compound, space group, system, functional, result
RuMn5, "P-62m, No. 189", -, RPA@r²SCAN, enthalpy of formation 0.0 eV per atom
ZnCoSc, "Imma, No. 74", (100) plane strained biaxially by +1%, r2SCAN meta-GGA, cell volume per atom 15 Å³/atom